Calculated properties

Crystal, Space group, System, Theory, Remark, 300 K Seebeck coefficient when doped to 1e+18 carriers per cubic centimeter [μV K⁻¹], 300 K Seebeck coefficient when doped to 1e+19 carriers per cubic centimeter [μV K⁻¹], 300 K Seebeck coefficient when doped to 1e+20 carriers per cubic centimeter [μV K⁻¹], 300 K Seebeck coefficient when doped to 1e+21 carriers per cubic centimeter [μV K⁻¹]
PbFCl-type BaClF, -, p-type transport, HSE06 + spin-orbit coupling, -, 668, 470, 278, 116
tetragonal H6NO4P, I-42d, p-type transport, r²SCAN + spin-orbit coupling, "The holes are so heavy that they may hop rather than move in bands, which the calculation assumes", 820, 621, 423, 227
triclinic As2BiS4, P1, p-type transport, HSE06 + spin-orbit coupling, -, 532, 338, 169, 59
orthorhombic AsBiCa3, Pmmn, p-type transport, r²SCAN + spin-orbit coupling, "The undoped crystal's own electrons and holes change the coefficient by 10 μV/K or more up to 10¹⁹ per cm³ at 900 K, and the second set's often at heavier doping and lower temperature too. Those values, of which some even have their sign reversed, hang on the gap, and on giving electrons and holes the same relaxation time. r2SCAN usually makes a gap too narrow. HSE06 gives these bands a gap of 0.90 eV", 496, 300, 118, 32